DFT results

When monoclinic BiGeRuO7 in C2 is calculated with r2SCAN+rVV10, the density is 6.63 g/cm³, the energy above competing phases is 175 meV/atom, the cohesive energy is 4.48 eV/atom and the states at Fermi level is 0.28 per eV per atom.
We ran r2SCAN+U on monoclinic MnRhZrO5 in P21/c and found that its volume is 10.9 Å³ per atom.
When triclinic B28C3 in P1 is calculated with SCAN, the magnetic moment is 0.00 μB per atom.
When orthorhombic CoCrMoO4 in Imma is calculated with r2SCAN+U, the formation energy is -1.93 eV per atom.
When the (001) surface of Mo2MnB4 in Immm is calculated with r²SCAN, the surface energy is 2.42 J/m².
When orthorhombic FeGa2Sn in Pccn is calculated with r²SCAN, the magnetic moment is 0.00 μB per atom.
We ran r2SCAN+rVV10 on orthorhombic Rb2SnO2S in Cmcm and found that its formation energy is -1.66 eV per atom.
When Nb6Mn6ZnGaSi4 in P3 is calculated with r2SCAN+DMFT at 600 K with a fixed double counting, paramagnetic, the paramagnet's gap by DMFT is 0.0 eV, the largest instantaneous local moment along one axis by DMFT is 2.27 μB and the paramagnet's largest lasting local moment along one axis by DMFT is 1.04 μB.
We ran r2SCAN+rVV10 on Ti2MoAs5 in P-6m2 (remark: the magnetic order is undecided) and found that its largest atomic moment is 0.19 μB, its magnetisation is 0.00 T, its size of the spin polarisation at Fermi level is 0.00 % and its lead of parallel spins over the best other order is -2 meV per magnetic atom.
We ran r²SCAN on monoclinic ReMn22B6 in Cm (remark: the magnetic order is undecided) and found that its magnetic moment is 0.00 μB per atom.
We ran r²SCAN on tetragonal La3Mn2N6 in I4/mmm and found that its magnetic moment is 0.00 μB per atom.
We ran PBEsol+DMFT at 600 K with a fixed double counting, paramagnetic on hexagonal TmNiP in P63/mmc (remark: 4f levels left out; 4f moments left out) and found that its paramagnet's gap by DMFT is 0.0 eV, its mass enhancement by DMFT is 1.09, its electronic heat capacity coefficient γ by DMFT, per formula unit is 3.2 mJ/(mol K²), its largest instantaneous local moment along one axis by DMFT is 0.98 μB and its paramagnet's largest lasting local moment along one axis by DMFT is 0.03 μB.
We ran r²SCAN on MoCoPt2 in P-1 and found that its formation energy is -0.26 eV per atom.
We ran r2SCAN+rVV10 on monoclinic GdBrCl in Pm and found that its bulk modulus is 21 GPa.
When the (110) surface of cubic Cs4SiI3 in I-43m is calculated with r²SCAN, the surface energy is 0.12 J/m².
We ran r²SCAN on tetragonal W5Si3 and found that its shear modulus is 137 GPa and its Young's modulus is 354 GPa.
When triclinic BaRh2Ge2As4 in P-1 is calculated with the learned potential PET-MAD, at its own relaxed structure and not DFT's, the volume in a learned potential, at its own relaxed structure is 21.31 Å³ per atom, the formation energy in a learned potential, at its own relaxed structures is -0.467 eV per atom and the energy above rivals in a learned potential, at its own relaxed structures is 193 meV per atom.
We ran r²SCAN on hexagonal PtV4N3 in P63/mmc and found that its shear modulus is 129.3 GPa and its Young's modulus is 333 GPa.
When ZnHfRuO6 in P321 is calculated with r2SCAN+rVV10, the volume is 11.1 Å³ per atom.
We ran r²SCAN on the (110) surface of monoclinic Ta5Ni6Sn6 in Cm (no spin) and found that its surface energy is 1.89 J/m².
When the (102) surface of tetragonal Sc2PtAl in P4/mmm is calculated with r²SCAN, the surface energy is 1.29 J/m².
We ran r²SCAN on Fe3Ru3Ag in P3m1 and found that its volume is 13.6 Å³ per atom.
We ran r²SCAN on trigonal AlIBr2 in P3112 and found that its magnetic moment is 0.00 μB per atom.
When SnSi2O5 in P21/c is calculated with r2SCAN+rVV10, the magnetic moment is 0.00 μB per atom.